At the DFT-HSE06 level, LaAcN2 in Pmn21 shows a calculated energy band gap of 1.52 eV. At the r2SCAN+rVV10 level, tetragonal Ag1 Al1 Se4 Si1 in I-4 shows a net magnetic moment μ of 0.00 μB/atom. According to DFT-r2SCAN, Nd6Mg3GeSe14 in P3 has a V/N of 25.6 Å^3/atom. Experimentally, TiO2 (rutile, P42/mnm) has a bulk modulus of 211.5 GPa (adiabatic). According to DFT-PBEsol, TiO2 in C2/m has an incompressibility of 190 GPa. At the r2SCAN, quasi-harmonic to first order level, LiRhAl2 in Cmcm shows a direction-averaged linear expansion coefficient α_L(300 K) computed with the r2SCAN functional of 12.7 ×10⁻⁶ K⁻¹, a mean linear CTE (300–1000 K, r2SCAN) of 14.2 ×10⁻⁶ K⁻¹, a mode-averaged Grüneisen parameter at room temperature calculated with the r²SCAN functional of 1.66 and an α_V B_T (300 K, r²SCAN) of 4.33 MPa/K. At the r2SCAN+rVV10 level, orthorhombic As1 In1 Rb2 Te1 in Pbcm shows a net magnetic moment μ of 0.00 μB/atom. According to DFT-r2SCAN, tetragonal Hg1 Ru1 V2 in P4/nmm has a calculated energy band gap of 0.00 eV. According to DFT-PBEsol, A15 Mo3Sn (100) has a surface energy per unit area of 2.23 J/m². According to DFT-r2SCAN, rhombohedral Re5 W3 Zr4 (11-23) in R-3m has a surface energy per unit area of 3.12 J/m². According to DFT-r2SCAN, TaCoNi2 in Cmcm has a net magnetic moment μ of 0.00 μB/atom. According to DFT-r2SCAN, orthorhombic indium arsenate (InAsO4) in Cmcm has an incompressibility of 84 GPa. According to DFT-r2SCAN, tetragonal Al1 Au1 in P4/nmm has an incompressibility of 112 GPa. According to DFT-r2SCAN, tetragonal Co2 Ge2 La1 in I4/mmm has a net magnetic moment μ of 0.00 μB/atom. At the r2SCAN+rVV10 level, orthorhombic Ac1 Te3 (010) in Cmcm shows a vacuum work function of 5.36 eV. At the DFT-r2SCAN level, tetragonal Mg2 O4 Pb1 in P4122 shows a heat of formation of -2.11 eV/atom. At the DFT-r2SCAN level, cubic Cd1 Tb2 Te4 (311) in Fd-3m shows a surface energy per unit area of 0.49 J/m². According to DFT-r2SCAN, rhombohedral O6 Ti3 V1 in R3 has a maximum on-site magnetic moment of 1.79 Bohr magnetons, a magnetization of 0.11 T, a Fermi-level spin polarization magnitude of 100 % and a FM stabilisation energy against the most favourable competing order of 62 meV per magnetic atom. At the r2SCAN+rVV10 level, a neutral V_Te center in tetragonal Ba13 Hg2 Te13 in I4/mmm shows a net magnetic moment of the vacancy supercell relative to the pristine supercell of 0.05 Bohr magnetons. At the DFT-r2SCAN level, GeSiTeSe3 in P1 shows a net magnetic moment μ of 0.00 μB/atom. At the DFT-r2SCAN level, tetragonal Ba2 Nb4 O7 in I4/mmm shows a heat of formation of -2.69 eV/atom. According to DFT-HSE06, monoclinic Cr2 Ge3 O12 in P21/c has a calculated energy band gap of 1.59 eV. According to DFT-r2SCAN, monoclinic In2 Mg9 N8 in C2 has an incompressibility of 113 GPa. According to the study of a defect in DD-RSH-CAM (with r2SCAN+rVV10's lattice and size correction), a H_i center in monoclinic Bi2 F7 In3 O4 in P2/c has a H_i donor transition level below the CBM, calculated with DD-RSH-CAM of 0.62 eV, a defect acceptor ionization energy E_A − E_V from DD-RSH-CAM of 4.60 eV, a DD-RSH-CAM depth of the defect's deepest level from the nearer band edge of 0.62 eV and a H⁺ interstitial formation energy for E_F at the top of the valence band (DD-RSH-CAM, chemical potential set by H2 gas) of -2.87 eV. According to r2SCAN+rVV10, the (100) surface of TlIn2O3(OH)3 in Pnma has an electron affinity at the semilocal level of 5.44 eV and a semilocal ionization energy of 7.31 eV. According to DFT-r2SCAN, triclinic O12 Sc5 Tl3 (1-31) in P1 has a surface energy per unit area of 0.93 J/m². According to DFT-r2SCAN, monoclinic copper zinc silicon selenide (Cu2ZnSiSe4) in Pc has an incompressibility of 70 GPa. In the lab, BaO (Fm-3m) shows an ionisation energy of 5 eV (photoemission threshold) and an electron affinity of 0.6 eV (approximate, oxide cathode, photoemission and absorption thresholds). According to HSE06, as a correction to r2SCAN, B1 barium oxide (100) has a HSE06 ionisation potential (IP) for the lowest-energy facet of 3.70 eV and a depth of the HSE06 conduction band minimum below the vacuum level of 0.38 eV. At the DFT-r2SCAN level, monoclinic Cs1 Lu10 Na5 O18 in C2/m shows a calculated minimum direct band gap of 4.45 eV. According to DFT-r2SCAN, orthorhombic Ac1 Pb1 Pd2 in Pmma has a heat of formation of -0.77 eV/atom. According to DFT-r2SCAN, trigonal Cl12 H2 I4 Mg9 O2 S24 W12 in P3 has a heat of formation of -1.34 eV/atom. According to r2SCAN+rVV10, rhombohedral K1 Nd1 Se1 Te1 in R3m has a calculated density of 4.82 g/cm³ and an energy relative to the most stable decomposition products of 12 meV per atom. At the DFT-r2SCAN level, Ba2YTaO6 in Fm-3m shows a net magnetic moment μ of 0.00 μB/atom.